Crystal	Symmetry	System	Method	Remark	Density of states within about 0.4 eV of the Fermi energy [states/eV per atom]
TaPb2	Fddd, no. 70	+3% [010] uniaxial strain	OFR2	-	0.559
Ca2Bi2S7	Imma, no. 74	in the Sr2Bi2S7 lattice	GAM	doubtful	0.287